First-principles data

Hf3 Se8 Ta1, point defect Ta(Hf)[0] (site 2 of 2) in a sheet, calculated in a cell of 36 atoms | r²SCAN | separation of the outermost nuclei along the surface normal: 3.289 Å | average outward movement of the atoms coordinating the defect site: -0.059 Å | maximum atomic displacement in the host lattice: 0.301 Å
Co4 Nb1 Ti5 (P4/mmm) | PET-OMat-S (machine-learned potential) | lowest zone-center optical phonon frequency (negative if imaginary): 61.80 cm⁻¹
Ge2 Hf1, (100)-oriented film, ≈8 Å thick, Ge → Sn substitution at the outermost Ge sites | GGA-PBEsol | density of states within about 0.2 eV of the Fermi energy: 0.622 states/eV per atom
Hf1 N6 Ti3 Zr2 (P2/m), point defect Va(Ti)[0] (site 2 of 2), calculated in a cell of 24 atoms | r²SCAN | average outward movement of the atoms coordinating the defect site: 0.139 Å | maximum atomic displacement in the host lattice: 0.144 Å
Cr1 Mo1 Pt6 (P6̄m2) | MACE-MPA-0 (machine-learned potential) | bulk modulus K: 240 GPa
Ba1 Ce1 N2(112̄0) surface (P6₃/mmc), film thickness 5.5 Å | HISS | ionization energy: 2.25 eV
Ag1 Cu2(110) surface (I4/mmm), film thickness 5.7 Å | vdW-DF-C09 | density of states within about 0.2 eV of the Fermi energy: 0.321 states/eV per atom
Au2Cu8Si, (100) film, about 13 Å thick (on the ordered crystal's own axes) | GGA-PBEsol | density of states within about 0.2 eV of the Fermi energy: 0.279 states/eV per atom
B2 CaCd | r²SCAN | cell parameter a: 3.816 Å | density ρ: 4.556 g/cm3 | average distance from each atom to its closest neighbor: 3.305 Å | mean separation ⟨d⟩ between cadmium and its 8 closest neighbors: 3.305 Å; vs experiment: a = 3.83 Å (bcc)
Nb2 Rh1(101) surface (I4/mcm), film thickness 10.0 Å | r²SCAN | vacuum work function: 4.25 eV
CrB-type NiB, point defect As(Ni), 1 out of 12 | MS-B86bl | density of states within about 0.4 eV of the Fermi energy: 0.397 states/eV per atom
KFeAs (P4/nmm) | vdW-DF2 | density of states within about 0.4 eV of the Fermi energy: 0.822 states/eV per atom | spin polarisation of the electronic states near the Fermi level: -36.94 % | largest local spin magnetic moment μ_spin: 0.544 μB
RbKZrCl6 (I-4) | WC (remark: doubtful) | hole effective mass (harmonic mean over directions): 2.391 m_e
Ti4TaV3Si8 (Pmm2), neutral Ti vacancy (site 3 of 4), 32-atom cell | r2SCAN+SOC | density of states within about 0.4 eV of the Fermi energy: 0.595 states/eV per atom
cotunnite-type MnF2 (Pnma), neutral F vacancy (3-fold site), 24-atom cell, Mn-rich | GGA-PBEsol (remark: not the ground state) | formation energy: 1.65 eV
Hf1 Nb1 Zn8 Zr2 (Cm), point defect Va(Zr)[0] (next to 1 Hf, 12 Zn and 3 Zr), calculated in a cell of 36 atoms | HSE06 | density of states within about 0.4 eV of the Fermi energy: 0.605 states/eV per atom